First-principles data

transition-state theory on r2SCAN+rVV10 run on amorphous SiO2 with 4.1 OH/nm², tricarbonyl(trimethylenemethane)ruthenium adsorbed on a full inhibitor layer of 1,2,4-triazole (bound by triazole + OH* → C2H2N3* + H2O; 3.4 per nm²), 1.45 nm² surface unit cell (remark: not checked against measurements; one patch of a glass that a learned potential made; the slab has a lower form; with estimated vibrations) finished: Arrhenius parameter E_a of molecular desorption at 250 °C = 0.49 eV, log10 of the frequency factor for molecular desorption in s⁻¹ at 250 °C = 17.6, common logarithm of k_des in s⁻¹ for the molecularly adsorbed species leaving intact at 150 °C = 11.7, common logarithm of k_des in s⁻¹ for the molecularly adsorbed species leaving intact at 250 °C = 12.9
CCSD(T)//ωB97X-D3(BJ) run on loss of F⁻ from SnF3Cl on gas-phase electron attachment to leave neutral SnF2Cl (remark: not checked against measurements) finished: minimum energy thermochemically required for the reaction at 0 K = 1.36 eV
rev-vdW-DF2 run on uncoated Cu2O(111) substrate, ordered monolayer of the phosphonic acid C10H6F17O3P (R-PO(OH)2 → RPO3H* + H*, R = 1H,1H,2H,2H-perfluorodecyl, H* on a surface anion), 1-molecule cell, 3.23 molecules/nm² (remark: this kind of calculation missed its lab check; a non-stoichiometric surface may be more stable; includes a rearrangement of the surface) finished: d_SAM (top uncoated-surface atom to top adsorbate atom, excl. H) = 13.7 Å
LAK on r2SCAN geometries run on amorphous indium zinc oxide with an atomic In:Zn ratio of 2:1, O atom (bonded to 4 In; 3.07 Å from the defect) at an O vacancy (charge +2; the missing O was bonded to 4 In; nearest metals In at 2.0 Å, In at 2.1 Å, In at 2.3 Å, In at 2.6 Å and In at 3.4 Å) (remark: such values missed their lab check; a learned potential made the glass) finished: C_Q(¹⁷O) = -2.20 MHz